DFT results

At the HSE level, the oxygen self-interstitial (Oᵢ) in m-hafnium oxide (total magnetization (μB): 1 for q = -1, 0 for q = -2) (remark: one charge is never the lowest (negative U); such barriers missed their lab check, and real ones can be far lower) shows a classical thermal barrier for electron capture from the 1D configuration-coordinate model, starting charge state -1 of 0.34 eV and a Marcus barrier height for electron trapping at the defect with charge -1 of 0.51 eV.